wurtzite gallium nitride, point defect Sb_Ga, charge +1, spin 1/2, about C3v symmetry, nucleus: Ga with 4 N at 1.93 to 1.97 Å, 5.16 Å from the atom with the most spin, mean of 3 alike by r2SCAN on HSE06 geometries (remark: the isotropic part lacks core polarization; in a test radical the isotropic part was over 25% off the all-electron value) => isotropic hyperfine parameter a(⁶⁹Ga) 6.87 MHz, dipolar hyperfine coupling T(⁶⁹Ga) (A∥ = A_iso + 2T) 2.31 MHz